Calculated properties

formula & symmetry & system & functional & remark & highest phonon wavenumber at q = 0 (without LO–TO splitting) [cm^-1] \\
\hline
Ge3Si & P21/m & -1% biaxial strain in the (001) plane & GFN1-xTB (tight binding) & without LO-TO splitting & 435 \\